Simulation summary

NbVW in No. 74 by PBEsol => bulk modulus 233 GPa
RbCu2AgTeSe in No. 8 by PBEsol => bulk modulus 16 GPa
Ba2Mg2As2O in No. 139 by MACE-MPA-0 (machine-learned potential) => bulk modulus 34 GPa
SrTe2O6 in No. 146 by MACE-MPA-0+D3(BJ) (machine-learned potential) => bulk modulus 52 GPa
VPd in No. 123 by PBEsol => bulk modulus 223 GPa
KGeO6I in No. 149 by PBEsol0 => bulk modulus 67 GPa
TiAlC2 in No. 123 by PET-OMAD-S (machine-learned potential) => bulk modulus 255 GPa
Ca2GeI6 in No. 166 by HSE06+D3(BJ) => bulk modulus 18 GPa